Calculated properties

[ωB97M-V//ωB97X-D3(BJ)] gas-phase bond cleavage in RuOCl3⁻ yielding RuOCl2 + Cl⁻ (remark: not checked against measurements; a ground state's spin is unsure): E_diss at 0 K = 2.65 eV
[one-shot HSE06 on r2SCAN+rVV10 orbitals and geometries] m-ZrO2 (011) slab in vacuum (P21/c, 8 cation layers), 1×2 in-plane supercell, unpassivated (remark: not checked against measurements): γ_surf (mean of both faces) = 1.49 J m-2, energy above the bulk monoclinic (P21/c) polymorph = 439.8 meV per cation
[r2SCAN+rVV10] W(NtBu)2(NMe2)2 adsorbed on dried amorphous SiO2, with strained, exposed Si and 1.4 free OH per nm², non-dissociative adsorption, θ = 0.34 nm⁻² (remark: one small patch, and a learned potential made the glass; the surface is metastable, as it has a lower form): total Bader charge summed over the adsorbate atoms, net of nuclear charge = 0.02 e, adsorbate-induced shift of the vacuum level = -0.92 eV
[RPBE ΔSCF on r2SCAN+rVV10 geometries] adsorbate-free Mo(110), O atom (in OH; bonded to H, and to 3 Mo of the surface; one of 2 alike) of reacted H2O2 (split into 2 × OH (on Mo)), θ = 0.89 nm⁻² (remark: other products may be lower): binding energy E_b of the oxygen 1s level with respect to the Fermi energy after calibration to one experimental line = 532.35 eV